First-principles data

a-In–Ga–Zn–O with cation ratio In:Ga:Zn = 1:1:2, Zn atom (neighbours O at 1.91, 1.93 and 1.98 Å; H at 1.80 Å; nearest metal Zn at 2.67 Å; 1.8 Å from the defect) at interstitial H (charge 0; as H on metal; nearest metals Zn at 1.8 Å, Zn at 1.8 Å, Ga at 2.5 Å, Zn at 2.9 Å and Zn at 3.0 Å) | HSE06 on r²SCAN geometries (remark: a learned potential made the glass; the structure isn't a minimum in HSE06; this form is never the stable one in HSE06) | atomic s spin population ρs in the PAW sphere -0.010 electrons | on-site p spin magnetisation within the PAW radius 0.019 electrons | l = 2 spin population in the atom's PAW augmentation sphere 0.046 electrons
amorphous InGaZnO4 of low density (5.53 g/cm³), In atom (neighbours O at 2.08, 2.10 and 2.24 Å; H at 1.68 Å; nearest metal In at 3.37 Å; 1.68 Å from the defect) at an O vacancy holding one H (charge 0; as H on metal; the missing O was bonded to 2 In and 1 Zn; nearest metals In at 1.9 Å, In at 2.3 Å, Zn at 2.4 Å, In at 3.2 Å and Zn at 3.3 Å) | LAK on r²SCAN geometries (remark: a learned potential made the glass; this form is never the stable one in HSE06) | atomic s spin population ρs in the PAW sphere -0.008 electrons | on-site p spin magnetisation within the PAW radius -0.001 electrons | l = 2 spin population in the atom's PAW augmentation sphere 0.007 electrons
amorphous InZnO_x (In/Zn = 5/1), In atom (neighbours O at 2.11, 2.19, 2.19, 2.25, 2.30 and 2.44 Å; nearest metal In at 3.38 Å; 4.67 Å from the defect) at an O vacancy (charge +1; the missing O was bonded to 3 In; nearest metals In at 2.0 Å, In at 2.0 Å, In at 2.3 Å, Zn at 3.4 Å and Zn at 3.5 Å) | HSE06 on r²SCAN geometries (remark: a learned potential made the glass; it may ionize in a larger cell; this form is never the stable one in HSE06) | atomic s spin population ρs in the PAW sphere 0.004 electrons | on-site p spin magnetisation within the PAW radius 0.001 electrons | l = 2 spin population in the atom's PAW augmentation sphere 0.000 electrons
amorphous InZnO_x (In/Zn = 1/5), O atom (neighbours Zn at 1.95 Å (which has 4 O), Zn at 1.96 Å (4 O), Zn at 1.96 Å (3 O), Zn at 2.08 Å (4 O); 2.51 Å from the defect) at interstitial H (charge 0; as H on metal; nearest metals Zn at 1.7 Å, Zn at 1.7 Å, Zn at 2.4 Å, Zn at 2.7 Å and Zn at 2.8 Å) | LAK on r²SCAN geometries (remark: a learned potential made the glass; this form is never the stable one in HSE06) | atomic s spin population ρs in the PAW sphere 0.002 electrons | on-site p spin magnetisation within the PAW radius 0.063 electrons
a-In–Ga–Zn–O with cation ratio In:Ga:Zn = 2:3:1, In atom (neighbours O at 2.08, 2.09, 2.12, 2.14 and 2.24 Å; nearest metal Zn at 3.12 Å; 4.13 Å from the defect) at an O vacancy (charge +1; the missing O was bonded to 1 In and 2 Ga; nearest metals Ga at 1.8 Å, In at 1.9 Å, Ga at 2.8 Å, Ga at 3.2 Å and Ga at 3.6 Å) | LAK on r²SCAN geometries (remark: a learned potential made the glass; this form is never the stable one in HSE06) | atomic s spin population ρs in the PAW sphere -0.001 electrons | on-site p spin magnetisation within the PAW radius -0.002 electrons | l = 2 spin population in the atom's PAW augmentation sphere 0.000 electrons
amorphous GaZnO_x (Ga/Zn = 1/1), O atom (neighbours Ga at 1.87 Å (which has 3 O), Ga at 1.90 Å (5 O), Zn at 1.99 Å (5 O), Zn at 2.44 Å (4 O); 2.66 Å from the defect) at an O vacancy (charge +1; the missing O was bonded to 1 Ga and 2 Zn; nearest metals Ga at 1.5 Å, Zn at 2.1 Å, Zn at 2.2 Å, Ga at 2.9 Å and Ga at 3.2 Å) | r2SCAN (remark: a learned potential made the glass; this form is never the stable one in HSE06) | atomic s spin population ρs in the PAW sphere 0.009 electrons | on-site p spin magnetisation within the PAW radius 0.089 electrons
a-In–Ga–Zn–O with cation ratio In:Ga:Zn = 2:1:3, In atom (neighbours O at 2.15, 2.20, 2.20 and 2.30 Å; nearest metal Zn at 2.64 Å; 3.83 Å from the defect) with the most spin in its sphere at an O vacancy (charge +1; the missing O was bonded to 3 In and 1 Zn; nearest metals In at 2.3 Å, In at 2.4 Å, Zn at 2.5 Å, In at 2.8 Å and Ga at 3.0 Å) | r2SCAN (remark: a learned potential made the glass; this form is never the stable one in HSE06) | atomic s spin population ρs in the PAW sphere 0.150 electrons | on-site p spin magnetisation within the PAW radius 0.101 electrons | l = 2 spin population in the atom's PAW augmentation sphere 0.002 electrons
amorphous InGaO_x (In/Ga = 2/1), In atom (neighbours O at 2.09, 2.10, 2.12, 2.16 and 2.24 Å; nearest metal In at 3.16 Å; 5.02 Å from the defect) at an O vacancy holding one H (charge 0; as H on metal; the missing O was bonded to 2 In and 1 Ga; nearest metals In at 1.9 Å, In at 2.0 Å, Ga at 2.7 Å, In at 3.4 Å and In at 3.6 Å) | r2SCAN (remark: a learned potential made the glass; it may ionize in a larger cell; this form is never the stable one in HSE06) | atomic s spin population ρs in the PAW sphere 0.004 electrons | on-site p spin magnetisation within the PAW radius 0.002 electrons | l = 2 spin population in the atom's PAW augmentation sphere 0.001 electrons
amorphous In-Ga-Zn oxide (In:Ga:Zn = 1:2:1), O atom (neighbours Ga at 1.85 Å (which has 4 O), Zn at 1.94 Å (5 O), In at 2.10 Å (6 O); H at 2.10 Å; 2.1 Å from the defect) at interstitial H (charge 0; as unbonded H; nearest metals Zn at 2.3 Å, Ga at 2.5 Å, Zn at 2.7 Å, Ga at 2.7 Å and In at 2.7 Å) | LAK on r²SCAN geometries (remark: a learned potential made the glass; this form is never the stable one in HSE06) | atomic s spin population ρs in the PAW sphere 0.009 electrons | on-site p spin magnetisation within the PAW radius 0.103 electrons
amorphous GaZnO_x (Ga/Zn = 1/2), O atom (neighbours Ga at 1.85 Å (which has 4 O), Zn at 1.95 Å (4 O), Zn at 1.97 Å (4 O); 4.94 Å from the defect) at an O vacancy holding one H (charge 0; as H on metal; the missing O was bonded to 4 Zn; nearest metals Zn at 1.7 Å, Zn at 2.0 Å, Zn at 2.3 Å, Zn at 2.7 Å and Zn at 3.2 Å) | HSE06 on r²SCAN geometries (remark: a learned potential made the glass; it may ionize in a larger cell; this form is never the stable one in HSE06) | atomic s spin population ρs in the PAW sphere 0.008 electrons | on-site p spin magnetisation within the PAW radius 0.042 electrons
amorphous GaZnO_x (Ga/Zn = 5/1), Ga atom (neighbours O at 1.82, 1.86 and 1.93 Å; nearest metal Ga at 3.13 Å; 1.81 Å from the defect) with the most spin in its sphere at an O vacancy (charge +1; the missing O was bonded to 3 Ga; nearest metals Ga at 1.8 Å, Ga at 2.0 Å, Ga at 2.3 Å, Ga at 3.2 Å and Ga at 3.7 Å) | r2SCAN (remark: a learned potential made the glass; this form is never the stable one in HSE06) | atomic s spin population ρs in the PAW sphere 0.121 electrons | on-site p spin magnetisation within the PAW radius 0.112 electrons | l = 2 spin population in the atom's PAW augmentation sphere 0.005 electrons
a-In–Ga–Zn–O with cation ratio In:Ga:Zn = 5:1:6, In atom (neighbours O at 2.05, 2.06, 2.08 and 2.11 Å; nearest metal Zn at 3.23 Å; 2.56 Å from the defect) at an O vacancy holding two H (charge +1; as two H on metals; the missing O was bonded to 2 In and 1 Ga; nearest metals Ga at 1.7 Å, In at 2.1 Å, Zn at 3.1 Å, In at 3.3 Å and Zn at 3.3 Å) | LAK on r²SCAN geometries (remark: a learned potential made the glass; the structure isn't a minimum in HSE06; this form is never the stable one in HSE06) | atomic s spin population ρs in the PAW sphere -0.003 electrons | on-site p spin magnetisation within the PAW radius -0.003 electrons | l = 2 spin population in the atom's PAW augmentation sphere 0.001 electrons
a-In–Ga–Zn–O with cation ratio In:Ga:Zn = 3:1:2, Ga atom (neighbours O at 1.83, 1.85 and 1.86 Å; nearest metal Ga at 3.10 Å; 1.73 Å from the defect) with the most spin in its sphere at an O vacancy (charge +1; the missing O was bonded to 2 In and 1 Ga; nearest metals Ga at 1.7 Å, In at 2.1 Å, In at 2.4 Å, Ga at 3.4 Å and Zn at 3.5 Å) | HSE06 on r²SCAN geometries (remark: a learned potential made the glass; this form is never the stable one in HSE06) | atomic s spin population ρs in the PAW sphere 0.091 electrons | on-site p spin magnetisation within the PAW radius 0.095 electrons | l = 2 spin population in the atom's PAW augmentation sphere 0.008 electrons
amorphous InGaO_x (In/Ga = 1/2), Ga atom (neighbours O at 1.81, 1.84, 1.88 and 1.89 Å; nearest metal In at 3.01 Å; 1.97 Å from the defect) at an O vacancy (charge +1; the missing O was bonded to 3 Ga; nearest metals Ga at 1.9 Å, Ga at 2.0 Å, Ga at 2.5 Å, In at 3.2 Å and Ga at 3.3 Å) | HSE06 on r²SCAN geometries (remark: a learned potential made the glass; it may ionize in a larger cell; this form is never the stable one in HSE06) | atomic s spin population ρs in the PAW sphere 0.006 electrons | on-site p spin magnetisation within the PAW radius 0.007 electrons | l = 2 spin population in the atom's PAW augmentation sphere 0.004 electrons
a-In–Ga–Zn–O with cation ratio In:Ga:Zn = 1:3:6, Zn atom (neighbours O at 1.93, 1.95 and 2.09 Å; nearest metal Ga at 2.68 Å; 4.52 Å from the defect) at an O vacancy holding one H (charge 0; as H on metal; the missing O was bonded to 1 Ga and 3 Zn; nearest metals Ga at 1.8 Å, Zn at 2.0 Å, Zn at 2.0 Å, Zn at 2.6 Å and In at 3.3 Å) | HSE06 on r²SCAN geometries (remark: a learned potential made the glass; this form is never the stable one in HSE06) | atomic s spin population ρs in the PAW sphere 0.014 electrons | on-site p spin magnetisation within the PAW radius 0.032 electrons | l = 2 spin population in the atom's PAW augmentation sphere 0.030 electrons
a-In–Ga–Zn–O with cation ratio In:Ga:Zn = 2:1:1, Ga atom (neighbours O at 1.81, 1.81 and 1.85 Å; nearest metal Zn at 2.62 Å; 2.45 Å from the defect) with the most spin in its sphere at an O vacancy holding one H (charge 0; as H on metal; the missing O was bonded to 3 In and 1 Ga; nearest metals In at 1.8 Å, In at 2.4 Å, Ga at 2.5 Å, In at 3.5 Å and In at 3.6 Å) | LAK on r²SCAN geometries (remark: a learned potential made the glass; this form is never the stable one in HSE06) | atomic s spin population ρs in the PAW sphere 0.054 electrons | on-site p spin magnetisation within the PAW radius 0.089 electrons | l = 2 spin population in the atom's PAW augmentation sphere 0.017 electrons